Formula; System; Functional; Remark; Result
gas-phase dissociative ionization e⁻ + dmap → (CH3)2NCH2C(O)CH3 + H⁺ + 2 e⁻; parent molecule: 1-dimethylamino-2-propoxyl radical; ωB97M-V//ωB97X-D3(BJ); not checked against measurements; thermochemical threshold at 0 K 14.06 eV
reaction Mo((CH3)3CNH)((CH3)3CN)(NH2)* → Mo((CH3)3CNH2)((CH3)3CN)(NH)* on Mo/N-terminated β-Mo2N(001); -; RPBE//rev-vdW-DF2; "this method puts whole depositions too far uphill; the program warned about an electronic state"; reaction energy with each species adsorbed separately 0.22 eV